Computed values

r²SCAN gives a germanium-for-gallium substitution (GeGa) in La5Ru3Ga2 (I213) (1 in 8) a lattice parameter a of 9.902 Å, an average distance from the dopant site to its 3 nearest neighbors of 2.622 Å and a ΔV_atom/V_atom of -0.006 %.
r²SCAN gives a zinc-for-cobalt substitution (ZnCo) in full-Heusler Co2FeAl (1 in 16) a lattice parameter a of 5.698 Å, an average distance from the dopant site to its 8 nearest neighbors of 2.539 Å and a ΔV_atom/V_atom of 2.103 %.